Calculated properties

Task: estimate the r2SCAN+rVV10 result for the band of the bend of OH bonded to Si (mixed with the Si-O stretch of OH bonded to Si; motion of the slab's own bonds; the higher in wavenumber of 2 such; one mode per cell) at the reacting site after the step O-HfCl3* + H2O2 → O-HfCl2(OOH)* + HCl (earlier: HfCl4 binds at O-H and loses Cl as HCl) on hydroxylated α-cristobalite SiO2(101) (single silanols, 4.9 OH/nm²) (1.6 nm² cell) (remark: not checked against measurements; the product may have lower forms).
Answer: infrared intensity (per cell, field normal to the surface) 3.2 km/mol

Q: What does r2SCAN+rVV10 give for the band of the C-C stretch of CH3 bonded to C (mixed with the skeletal bend at C bonded to three C and Hf; 2 modes per cell) at the reacting site after the step Si-H* + Hf(MeCp)2Me(OMe) → Si-Hf(MeCp)2(OMe)* + CH4 on Si(100)-(2×1), with one H on each dimer atom (1.2 nm² cell) (remark: not checked against measurements; the product may have lower forms)?
A: The infrared intensity (per cell, field normal to the surface) is 0.2 km/mol.